Calculated properties

Ti2CoNi2Si4 [No. 164] by MVS -> density of states within about 0.2 eV of the Fermi level 0.630 states/eV per atom
Si3Ta2C2N3 [R3m], at 16 GPa by LDA -> density of states within about 0.2 eV of the Fermi level 0.186 states/eV per atom
AgAl3 [No. 194] by WC -> density of states within about 0.2 eV of the Fermi level 0.446 states/eV per atom
Sc3As2Te [No. 164] by LDA -> density of states within about 0.2 eV of the Fermi level 0.295 states/eV per atom